Calculated properties

Formula, Case, Theory, Remark, Electronic dielectric constant along a, Clamped-ion permittivity along the b axis, cc component of the high-frequency dielectric tensor ε∞
perovskite SrTiO3 with 1 Bi and 1 Li both substituting for Sr per 8 formula units, "minimum-energy configuration among those sampled, fully optimized, P4mm symmetry, a ≤ b ≤ c in pseudocubic notation", PBEsol on r2SCAN+rVV10 geometries, this method missed its lab check, 6.07, 6.07, 5.54